{"compound": "InGaZnO4 quenched into the amorphous state at 270 K ps⁻¹", "system": "O atom (bonded to 1 In, 1 Ga and 2 Zn; 3.64 Å from the defect) at interstitial H (charge +1; as a hydroxyl; nearest metals Ga at 2.4 Å, In at 2.6 Å, In at 2.8 Å, Zn at 2.9 Å and Ga at 3.1 Å)", "method": "DFT-r2SCAN", "remark": "such values missed their lab check; a learned potential made the glass", "¹⁷O NMR quadrupolar coupling parameter C_Q [MHz]": 4.14, "electric-field-gradient (EFG) asymmetry η": 0.58}
{"compound": "methyl-terminated amorphous SiO2 with residual OH (2.8 Si-CH3 and 1.4 OH per nm²), a model of SiOCH", "system": "reaction O-H* + Ru(EtCp)2 → O-Ru(EtCp)* + EtCpH (Ru(EtCp)2 = bis(ethylcyclopentadienyl)ruthenium) at a full inhibitor layer of butyl(dimethylamino)dimethylsilane (bound by SiMe2(nBu)(NMe2) + H* → SiC6H15* + C2H7N; 0.7 per nm²), 1.45 nm² supercell, gas pressure 10 Pa", "method": "transition-state theory on r2SCAN+rVV10", "remark": "not checked against measurements; one patch of a glass that a learned potential made; the slab may have a lower form; with estimated vibrations", "Arrhenius activation energy Ea with the adsorbed state as initial state, T = 250 °C [eV]": 2.58, "log₁₀ of the Arrhenius prefactor for the surface reaction starting from the adsorbed state, in s⁻¹, at 250 °C": 13.2, "log10 of the first-order rate constant for reaction of the adsorbed species, in s⁻¹, at 250 °C": -11.7, "common logarithm of the rate coefficient for the reverse process (per second) at 250 °C": 6.7, "Arrhenius activation energy for desorption of the gaseous product at 250 °C [eV]": 1.53, "log10 A (s⁻¹) for desorption of the gaseous product at 250 °C": 19.2}
{"compound": "clean Ru(0001) surface", "system": "1-hexyne adsorbed, 1.01 nm² of surface per supercell", "method": "r2SCAN+rVV10", "adsorption-induced dipole moment per cell, positive if its positive end points away from the surface [e Å]": 0.53, "adsorption-induced work function change [eV]": -0.96, "vibrational zero-point term in the adsorption energy [eV]": -0.03, "entropy change on adsorption (harmonic approximation, 250 °C, 1 bar) [J/(mol K)]": -208}
{"compound": "monoclinic HfO2", "system": "defect pair of hafnium-site zirconium and a hydrogen interstitial, spin state with total moment 0 μB for defect charge +1 and 1 μB for defect charge 0", "method": "DFT-HSE06", "remark": "one charge is never the lowest (negative U); such energies were too low in their lab check", "vertical optical transition energy for electron ionization at q = 0 [eV]": 1.54}
{"compound": "clean stepped Si(001)-2×1 with rebonded SB steps", "system": "reaction SiH3Cl(g) → SiH2Cl* + H* (dissociative adsorption) at two neighbouring rebonded atoms at a step's foot (bare Si and bare Si), slab model with a 4.73 nm² lateral cell", "method": "transition-state theory on rev-vdW-DF2//r2SCAN+rVV10", "remark": "r2SCAN+rVV10 missed its lab check on barriers; the steps were kept buckled, though a level form with spins is lower in some methods", "log10 of the reaction rate per free site in s⁻¹ from the gas at 1 Torr and 400 °C": 3.9, "log10 of the reaction rate per free site in s⁻¹ from the gas at 1 Torr and 600 °C": 3.5, "log10 of the reaction rate per free site in s⁻¹ from the gas at 1 Torr and 800 °C": 3.3, "log10 of the reaction rate per free site in s⁻¹ from the gas at 1 Torr and 1000 °C": 3.2, "log10 of the rate constant in s⁻¹ from the adsorbed state at 400 °C": 10.9, "log10 of the rate constant in s⁻¹ from the adsorbed state at 600 °C": 11.1}